Computed values

- the aqueous cleavage of the Si-H bond of Si(SiH3)3-H (a cluster model of silicon) by OH⁻, 4 further explicit waters, etchant at 1 mol/L, associative path: PBE0-D3(BJ)/SMD//B3LYP-D4 (remark: this method missed its lab check) ΔG(separated reactants → reactant complex) at 25 °C 28.6 kJ mol⁻¹, ΔG of TS1 for Si-O bond formation at 25 °C with respect to the separate reactants 56.1 kJ mol⁻¹, ΔG(INT) vs. separated reactants (adduct, 25 °C) 43.8 kJ mol⁻¹, Gibbs free energy of TS2 (Si–H bond cleavage with H transfer) relative to the separated reactants at 25 °C 70.8 kJ mol⁻¹, product-complex free energy at 25 °C, referenced to the free reactants -42.4 kJ mol⁻¹
- hydrated HF₂⁻ cleaving the Ge-Ge bond of Ge(OGeH₃)₂(GeH₃)-GeH₃, a cluster model of Ge under its native oxide, with 3 extra water molecules treated explicitly, 1 mol L⁻¹ etchant, direct pathway involving no adduct: r²SCAN-D4/SMD//B3LYP-D4 (remark: this method missed its lab check) ΔG(separated reactants → reactant complex) at 25 °C 23.3 kJ mol⁻¹, free energy of the first intermediate with respect to the isolated reactants, bond cleaved and a new group attached to the central atom, 25 °C 103.6 kJ mol⁻¹, ΔG‡ of TS2 (Ge–F bond making with H transfer, 25 °C) measured from the separated reactants 109.6 kJ mol⁻¹, Gibbs free energy of the second intermediate (bond cleaved, new group on the central atom) relative to the separated reactants at 25 °C 98.7 kJ mol⁻¹, product-complex free energy at 25 °C, referenced to the free reactants -6.2 kJ mol⁻¹
- breaking of the In-As bond in a cluster model of InAs, In(OH)₂(H₂O)-AsH₂, on reaction with OH⁻ in the aqueous phase, +1 explicit H2O, [etchant] = 1 M, hydrolytic route: PBE0-D3(BJ)/SMD//B3LYP-D4 (remark: this method missed its lab check; includes the metal's uptake of water; the metal may hold too few waters; with so few waters the separated reactants lie too high, so the etchant seems too reactive) ΔG(separated reactants → reactant complex) at 25 °C -51.5 kJ mol⁻¹, relative Gibbs free energy of TS1 vs. separated reactants (In–As cleavage, 25 °C) 62.3 kJ mol⁻¹, free energy of the intermediate referenced to the isolated reactants, bond broken with no new group other than water on the metal, T = 25 °C 53.4 kJ mol⁻¹, Gibbs free energy of the second transition state (H transfer) relative to the separated reactants at 25 °C 61.0 kJ mol⁻¹, product-complex free energy at 25 °C, referenced to the free reactants 5.2 kJ mol⁻¹
- the aqueous cleavage of the Zr-O bond of Zr(OH)3-OZr(OH)3 (a cluster model of ZrO2) by NH2OH (by its O), 3 further explicit waters, etchant at 1 mol/L, a path on which the metal first binds the new group: PBE0-D3(BJ)/SMD//B3LYP-D4 (remark: this method missed its lab check; includes the metal's uptake of water; the metal may hold too few waters; forms with a further bridge, which can be much lower, were left out) ΔG(separated reactants → reactant complex) at 25 °C -38.5 kJ mol⁻¹, ΔG of the intermediate vs. separated reactants (bond intact, new ligand other than H2O on the metal, 25 °C) -69.8 kJ mol⁻¹, relative free energy of TS2 at 25 °C (Zr-O cleavage, separated reactants taken as zero) -25.7 kJ mol⁻¹, product-complex free energy at 25 °C, referenced to the free reactants -53.1 kJ mol⁻¹
- HF₂⁻-induced Si–C bond scission in Si(OH)₃–CH₃ (low-k OSG cluster model) in aqueous solution, 4 extra explicit H2O, [etchant] = 1 M, associative pathway: ωB97M-V/C-PCM//B3LYP-D4 (remark: this method missed its lab check) ΔG(separated reactants → reactant complex) at 25 °C 4.7 kJ mol⁻¹, ΔG of TS1 for Si-F bond formation at 25 °C with respect to the separate reactants 63.7 kJ mol⁻¹, ΔG(INT) vs. separated reactants (adduct, 25 °C) 40.5 kJ mol⁻¹, Gibbs energy at 25 °C of the second transition state, where the Si–C bond is cleaved and hydrogen is transferred, referenced to infinitely separated reactants 152.8 kJ mol⁻¹, product-complex free energy at 25 °C, referenced to the free reactants -96.6 kJ mol⁻¹
- anionic OH⁻ cleavage of the Si–O bond in Si(CH₃)₂–O of the cyclic organosilicate low-k model Si(CH₃)₂O(SiH₂O)₃, aqueous, 3 extra explicit H2O, [etchant] = 1 M, associative pathway: LC-ωPBE-D3(BJ)/SMD//B3LYP-D4 (remark: this method missed its lab check) ΔG(separated reactants → reactant complex) at 25 °C 39.9 kJ mol⁻¹, ΔG of TS1 for Si-O bond formation at 25 °C with respect to the separate reactants 74.3 kJ mol⁻¹, ΔG(INT) vs. separated reactants (adduct, 25 °C) 51.5 kJ mol⁻¹, relative free energy of TS2 at 25 °C (Si-O cleavage, separated reactants taken as zero) 61.3 kJ mol⁻¹, product-complex free energy at 25 °C, referenced to the free reactants -1.1 kJ mol⁻¹
- H₃O⁺-promoted acid hydrolysis of the Si–O bond of the SiF₃–OB(OH)₂ cluster in water (model of borosilicate glass), 3 extra explicit H2O, [etchant] = 1 M, associative pathway: ωB97M-V/SMD//B3LYP-D4 (remark: this method missed its lab check; probably too high, as the hydronium must stay beside the bond) ΔG(separated reactants → reactant complex) at 25 °C 40.6 kJ mol⁻¹, Gibbs free energy of the second transition state (H transfer) relative to the separated reactants at 25 °C 57.7 kJ mol⁻¹, relative free energy at 25 °C of the adduct formed as the second intermediate, with the sum of the isolated reactants set to zero 55.5 kJ mol⁻¹, free energy of the H-transfer transition state TS3 relative to the isolated reactants at 25 °C 58.0 kJ mol⁻¹
- aqueous cleavage of the Si-Si bond of Si(OH)3-SiH2CH3 (a cluster model of carbon-doped silicon) by water, in neat water with 3 additional explicit waters, associative route: PBE0-D3(BJ)/SMD//B3LYP-D4 (remark: this method missed its lab check) ΔG(separated reactants → reactant complex) at 25 °C 9.0 kJ mol⁻¹, ΔG(separated reactants → TS1) for Si-O formation with 3 H transfers at 25 °C 102.1 kJ mol⁻¹, ΔG(INT) vs. separated reactants (adduct, 25 °C) 55.7 kJ mol⁻¹, ΔG(TS2) vs. separated reactants (Si–Si cleavage, 4 H transfers, 25 °C) 120.2 kJ mol⁻¹, product-complex free energy at 25 °C, referenced to the free reactants -88.7 kJ mol⁻¹